DFT results

Ba-Rh-Pt-Au compound Ba₆RhPt₂Au in R3 | r²SCAN | nearest-neighbour bond length d(Ba–Rh) 3.07 Å | nearest-neighbour bond length d(Ba–Pt) 3.16 Å | nearest-neighbour bond length d(Ba–Au) 3.31 Å
Pd5Ge2 in C2/c | r²SCAN | nearest-neighbour bond length d(Pd–Ge) 2.43 Å
BeAl2S4 in I-42m | r²SCAN | nearest-neighbour bond length d(Be–S) 2.12 Å | nearest-neighbour bond length d(Al–S) 2.27 Å
Ba-Mg-Cu-Sn compound BaMgCuSn₂ in I4̄m2 | r²SCAN | nearest-neighbour bond length d(Cu–Sn) 2.80 Å | nearest-neighbour bond length d(Mg–Sn) 2.80 Å | nearest-neighbour bond length d(Ba–Sn) 3.65 Å
Tm-Pt compound TmPt₂ in Fd3̄m | r²SCAN | first-neighbor distance r(Pt–Pt) 2.68 Å | nearest-neighbour bond length d(Tm–Pt) 3.14 Å
zinc titanium tin oxide (ZnTi₂Sn₂O₇) in C2/c | r²SCAN+rVV10 | nearest-neighbour bond length d(Ti–O) 1.78 Å | nearest-neighbour bond length d(Zn–O) 1.94 Å | nearest-neighbour bond length d(Sn–O) 2.06 Å
sodium cobalt fluoride (Na₃CoF₆) in P2₁/c | r²SCAN+U | nearest-neighbour bond length d(Co–F) 1.91 Å | nearest-neighbour bond length d(Na–F) 2.20 Å
Ca-Au-Bi compound CaAu₄Bi₄ in I4/m | r²SCAN+rVV10 | first-neighbor distance r(Au–Au) 2.82 Å | nearest-neighbour bond length d(Au–Bi) 2.84 Å | nearest-neighbour bond length d(Ca–Au) 3.15 Å